{"compound": "Pt(MeCp)Me3 adsorbed on TiN(111), with a full layer of NH in the places of the next N", "system": "non-dissociative adsorption, θ = 1.08 nm⁻²", "method": "r2SCAN+rVV10", "remark": "an idealized termination", "net Bader charge on the adsorbate [e]": 0.00, "work function change on adsorption [eV]": 0.09}
{"compound": "δ-Ni2Al3", "space_group": "P-3m1, trigonal", "method": "r2SCAN + Boltzmann transport with electron-phonon scattering", "remark": "this method missed its lab check", "phonon-limited resistivity at 295 K (along a) [μΩ cm]": 4.39, "phonon-limited resistivity at 295 K (along c) [μΩ cm]": 6.39, "phonon-limited resistivity at 295 K (from the conductivity's mean over directions) [μΩ cm]": 4.90, "electron mean free path at 295 K, as ρλ over the phonon-limited resistivity [nm]": 29.5}
{"compound": "the reaction Ta(NH2)(HF)F2* → Ta(NH2)F2* + HF* on N-terminated ε-TaN(10-11)", "method": "rev-vdW-DF2", "remark": "this method missed its lab check; a reactant or product has no intact minimum", "activation barrier from the adsorbed reactant [eV]": 0.11}
{"compound": "Al at the Σ7 (111) twist grain boundary in fcc Cu", "system": "substitutional at Cu site, 2.58 solute atoms/nm²", "method": "r2SCAN + Landauer transport", "remark": "this method missed its lab check on pure metals' clean boundaries; the solute changed the boundary's structure; may not be converged", "specific resistance added to the clean boundary's [fΩ m²]": 0.029, "specific resistance [fΩ m²]": 0.133, "mean electron reflection probability [%]": 12.9, "Landauer conductance per area [×10¹⁵ S/m²]": 0.9720}